DFT results

DFT (r2SCAN) predicts that tetragonal Ba<sub>2</sub>InO<sub>3</sub>F (I4mm) (carriers: electrons, per-atom: 0.1) has a r2SCAN-calculated critical temperature for superconductivity at an electron doping level of 0.1 per atom of 10.8 K, an anisotropic T<sub>c</sub> at a doping of 0.1 electrons per atom (r2SCAN) of 11.3 K, a λ (r2SCAN, electron doping of 0.1 e/atom) of 1.06 and an α²F-weighted log-average phonon energy from r2SCAN with 0.1 excess electrons per atom of 12.4 meV.